Simulation summary

Within r²SCAN+U, tetragonal NiGeTeO6 (space group P42nm, #102) is found to have a largest local moment of 1.70 Bohr magnetons, a net magnetization of 0.00 T and a magnetic energy difference ΔE = E_other − E_FM (lowest-energy other order) of -7 meV per magnetic atom.
Within r2SCAN, orthorhombic PtCdAl2 (0 1 0) (space group Cmcm, #63) is found to have a work function φ of 3.72 eV.
tetragonal FeGa (1 0 1) (space group P4/mmm, #123) was studied in PET-MAD, on structures that it relaxed and DFT didn't (remark: on (101), next to Fe), where its co-adsorption energy of neighbouring H2 fragments from a machine-learning interatomic potential at its own optimised geometries equals -1.14 eV.
The (010) surface of MgGa2SnN4 (space group Pmn21) was studied in r2SCAN, where its γ_surf equals 1.73 J m⁻².
The (112) surface of SrAg2In2 (space group Pnma) was studied in r2SCAN, where its γ_surf equals 0.76 J m⁻².
triclinic Ga28Al3AsO48 (space group P1, #1) was studied in r²SCANh, where its heat of formation equals -2.17 eV/atom.
Within r²SCAN+rVV10, SiTeS (space group C2/m) is found to have a density of 3.48 g/cm³, an energy above the convex hull of competing phases of 40 meV/atom and a cohesive energy E_c of 3.84 eV/atom.
Within an optimally tuned hybrid (PBE-based), orthorhombic CsLaCdS3 (space group Cmcm, #63) is found to have a tuned short-range Fock exchange fraction α of 31.9 % and a spread of the WF selected for tuning of 2.48 Å².
Within r2SCAN, cubic Mn6Ni16As7 (1 0 0) (space group Fm-3m, #225) is found to have a work function φ of 4.89 eV.
triclinic LaIn3Al8Sb12 (space group P1, #1) was studied in HSEsol, where its heat of formation equals -0.27 eV/atom.
α-Y2Si2O7 (space group P-1, #2) was studied in r2SCAN, where its heat of formation equals -3.50 eV/atom.
Within r²SCANh, tetragonal CuIn3Sb2Te2 (space group P-4m2, #115) is found to have a heat of formation of -0.35 eV/atom.